Computed values

The reaction H2 → H* + H* on Ir(111) (clean surface) (simulation cell cross-section 1.02 nm²) was studied in rev-vdW-DF2//r2SCAN+rVV10 (remark: not checked against measurements), where its reaction energy (from the separated reactants to the adsorbed products) equals -0.72 eV.
An O atom (bonded to 1 In, 1 Ga and 2 Zn; to 1 In and 3 Zn without the defect; 2.70 Å from the defect) at an O vacancy (charge +2; the missing O was bonded to 1 In, 1 Ga and 2 Zn; nearest metals Ga at 2.0 Å, Zn at 2.1 Å, Zn at 2.6 Å, In at 2.7 Å and Zn at 3.2 Å) in amorphous In-Ga-Zn oxide (In:Ga:Zn = 1:1:4) was studied in LAK on r2SCAN geometries (remark: such values missed their lab check; a learned potential made the glass; includes a lasting rearrangement of the glass), where its quadrupole coupling C_Q of ¹⁷O equals 3.23 MHz.
Within binary-encounter-Bethe (BEB) theory on Hartree-Fock orbitals with an ωB97M-V threshold, gaseous Y(SMe)3 (name: tris(methanethiolato)yttrium) (remark: not checked against measurements; Hartree-Fock's electronic state may differ from DFT's) is found to have a peak total electron-impact ionization cross section of 24.2 Å² and an electron energy at the peak of the ionization cross section of 65 eV.
Within r2SCAN+rVV10, HfCl4 on the InP(100) 2×2 reconstruction, P-dimer terminated, one H per dimer (associative (non-dissociative) adsorption at 0.72 nm⁻²) is found to have a shortest bond from adsorbate Hf to surface P of 2.65 Å and a largest change in Hf-Cl bond length on adsorption of 0.151 Å.